First-principles data

B5P2AsSb2 (C2, monoclinic) by r²SCAN (remark: doubtful) -> CBM effective mass 0.29 m0
ordered SiSbTe1.5Se1.5 (P1, triclinic) by rVV10 -> CBM effective mass 0.12 m0